DFT results

PBEsol run on manganese nickel zinc germanide (Mn₂Ni₄ZnGe) in C2/m, -2.4% uniaxial strain along [001] finished: DOS near EF (about ±0.2 eV) = 0.450 states/eV per atom, spin polarisation in the vicinity of the Fermi level = 6.66 %, maximum atom-resolved spin moment = 3.199 μB, ΔE vs. the undeformed cell = 2.369 meV per atom, uniaxial normal stress (compression negative) = -2.696 GPa
rVV10 run on Si2SeCTe5 in P3m1 finished: density = 5.534 g/cm^3, average nearest-neighbor distance = 2.756 Å, lattice constant a = 4.004 Å, c = 16.96 Å
MACE-MPA-0 (machine-learned potential) run on NbO2 in I41/amd, -1.5% uniaxial strain along [001] finished: ΔE vs. the undeformed cell = 1.372 meV per atom, uniaxial normal stress (compression negative) = -2.256 GPa
HSE06 run on copper manganese oxide (CuMnO₂) in P1̄ finished: net magnetization = 0.00 μB/atom